Calculated properties

AbC/AbC-stacked PtSSe over SnS$_2$ (Se, Pt and S planes from the bottom up), sites labeled bottom to top, uppercase for anions and lowercase for cations, strained to the same lattice parameter / HSE06 on r2SCAN+rVV10 geometries (remark: not checked against measurements) / VBM relative to the vacuum level above (at 0.41 of the way from Γ to K): -6.949 eV / VBM weight on layer 1 from the bottom: 3 % / VBM weight on layer 2 from the bottom: 97 % / M-valley conduction band edge E$_c$ relative to the vacuum level on the upper side: -5.763 eV / wavefunction weight on layer 1 from the bottom at the conduction band edge E$_c$: 96 % / wavefunction weight on layer 2 from the bottom at the conduction band edge E$_c$: 4 %
the reaction MoO(OH)Cl2* → MoO2Cl2* + H* on Si-terminated Mo5Si3(110) / RPBE//rev-vdW-DF2 (remark: a bond is so stretched that an adsorbate may be little more than its pieces) / E$_{TS}$ − E$_{IS}$, with the adsorbed reactant as initial state: 1.44 eV